Simulation summary

With PBE, we obtain for HfWO4 (Pc) (+0.8% biaxial strain in the (010) plane) a N(E) within ~0.4 eV of EF of 0.375 states/eV per atom, an energy relative to the unstrained structure of 1.466 meV/atom and a mean in-plane stress (negative in compression) of 2.838 GPa.
With r²SCAN, we obtain for Ga1 La2 Ni8 Zn1 (P-6m2) a N(E) within ~0.4 eV of EF of 0.711 states/eV per atom.
Calculations on Hf4Zr3N7 (R-3m) (+4.5% shear strain between [0001] and [1-100]) with rev-vdW-DF2 yield a N(E) within ~0.4 eV of EF of 0.304 states/eV per atom.
Calculations on Hf1 Nb1 O4 (P2_1) with PBEsol yield a N(E) within ~0.4 eV of EF of 0.464 states/eV per atom.
With WC, we obtain for Fe2 Pt1 Ru1 (P4/mmm) a N(E) within ~0.4 eV of EF of 1.025 states/eV per atom and a max. atomic spin moment ms of 2.506 μ_B.
With PBE, we obtain for C1 Ge1 Si8 Sn6 (Cm) (uniaxial strain ∥ [001]: +0.8%) a N(E) within ~0.4 eV of EF of 0.211 states/eV per atom, an energy relative to the unstrained structure of 0.250 meV/atom and a σ (uniaxial, tension positive) of 0.434 GPa.
With r²SCAN+D3(BJ), we obtain for Cu1 O4 Sn2 Zn1 (P4/nmm) (at the lattice parameters of CdSn2ZnO4) (remark: doubtful) a N(E) within ~0.4 eV of EF of 0.206 states/eV per atom, an electron spin polarization in an energy window around EF of -14.11 % and a max. atomic spin moment ms of 0.219 μ_B.
Calculations on Co2Pd3Ni3Ge8 (Pm) (+1.6% biaxial strain in the (100) plane, other dimensions held) with PBE yield a N(E) within ~0.4 eV of EF of 0.403 states/eV per atom, an energy relative to the unstrained structure of 6.185 meV/atom and a mean in-plane stress (negative in compression) of 4.108 GPa.